We ran B3LYP-D4/C-PCM on the first transition state in the aqueous cleavage of the Sn-O bond of Sn(OH)3-OGa(OH)2(H2O) (a cluster model of an oxide of In, Ga, Zn or Sn, such as IGZO or ITO) by H3PO4 (3 further explicit waters, etchant at 1 mol/L, a path on which the metal first binds the new group; at this point: Sn-O forms) and found that its distance between the central Sn and the leaving O is 2.154 angstrom, its modulus of the imaginary frequency ωi is 64 cm^-1, its Sn-O distance (forming bond) is 3.205 angstrom and its forming bond–leaving group bond angle is 78 deg.
We ran scalar-relativistic r2SCAN on an isolated pair of neutral Sc atoms (lowest electronic state found) and found that its highest occupied orbital eigenvalue εH at 0.2 Å is -8.07 eV, its highest occupied orbital eigenvalue εH at 0.25 Å is -5.28 eV, its highest occupied orbital eigenvalue εH at 0.3 Å is -5.01 eV, its highest occupied orbital eigenvalue εH at 0.35 Å is -3.91 eV, its highest occupied orbital eigenvalue εH at 0.4 Å is -4.97 eV and its highest occupied orbital eigenvalue εH at 0.45 Å is -6.06 eV.